Computed values

the aqueous cleavage of the Si-N bond of Si(NH2)2F-NHSiH3 (a cluster model of silicon nitride) by water (helped by HF), 3 further explicit waters, etchant at 1 mol/L, associative path by ωB97M-V/SMD//B3LYP-D4 (remark: this method missed its lab check) -> relative Gibbs energy of adduct IM6 at 25 °C (separated reactants = 0) -58.0 kJ/mol, Gibbs energy of the seventh transition state relative to the separated reactants (Si-N breaks, 25 °C) -44.1 kJ/mol, Gibbs free energy of the product complex relative to the separated reactants at 25 °C -77.0 kJ/mol
HF-promoted Si–N hydrolysis of the silicon nitride model cluster Si(NH2)3-N(SiH3)2 in water, 3 added explicit waters, c(etchant) = 1 mol/L, along the associative path by PBE0-D3(BJ)/SMD//B3LYP-D4 (remark: this method missed its lab check) -> relative Gibbs energy of adduct IM6 at 25 °C (separated reactants = 0) -6.3 kJ/mol, Gibbs energy of the seventh transition state relative to the separated reactants (Si-N breaks, 25 °C) 1.9 kJ/mol, Gibbs free energy of the product complex relative to the separated reactants at 25 °C -76.6 kJ/mol